O vacancy with added H near the interface of SiO$_{2}$ on Si$_{0.75}$Ge$_{0.25}$(001) strained to Si, 1.8 Å from interface 1 on the amorphous SiO$_{2}$ side
functional: DFT-HSE06
remark: one site in one model; its depth differs with its charge; not checked against measurements
binding energy (positive if bound) relative to interstitial H 5.4 Å into the amorphous SiO2 (Fermi level at mid-gap of Si0.75Ge0.25): 1.24 eV
binding energy (positive if bound) relative to interstitial H 5.4 Å into the amorphous SiO2 (Fermi level at the CBM of Si0.75Ge0.25): 1.07 eV